Cu1 F8 Mg1 Sr1 (space group Cm) by AM05+U -> largest atomic spin magnetic moment 0.812 μB
Hg2SnGeAs4 (space group I-4) by DFT-r2SCAN -> cell length a 6.062 Å, unit-cell edge length c 11.75 Å, D_calc 6.864 g/cc, average nearest-neighbour interatomic distance 2.529 Å, mean bond length at the As site for 4-fold coordination 2.601 Å
Cu1 Mg2 O6 Te1 (space group P1), neutral O vacancy (site 5 of 6), 30-atom supercell, referenced to the pure elements by DFT-HSE06 (remark: doubtful: it includes the strain energy of another functional's geometry) -> formation enthalpy 3.4 eV
HfTa2Rh3Zn6 (space group Cmm2) by TM (remark: doubtful: it includes the strain energy of another functional's geometry) -> formation energy per atom -0.3 eV/atom